Simulation summary

α-cristobalite SiO2(101) with 4.9 single silanols per nm², C atom (bonded to 3 H and C; one of 3 alike) of intact adsorbed Y(MeCp)3, coverage 0.61 per nm² by HSE06 ΔSCF on r2SCAN+rVV10 geometries (remark: its lab check passed, but had no case like this) => C 1s core-electron binding energy (CEBE) from the adsorbate-free substrate's vacuum level on a scale anchored to one measured line 290.11 eV